First-principles data

RPBE//rev-vdW-DF2 gives adsorbed RuO on Ru(0001) (remark: the same calculation in rev-vdW-DF2 missed its lab check) a formation energy w.r.t. Ru(s) + H2O(g) + H2(g) of 1.20 eV.

RPBE//rev-vdW-DF2 gives adsorbed CHNH2 on Mo(321) (remark: the same calculation in rev-vdW-DF2 missed its lab check) a formation energy taking CH4(g), NH3(g) and H2(g) as reference states of 1.07 eV.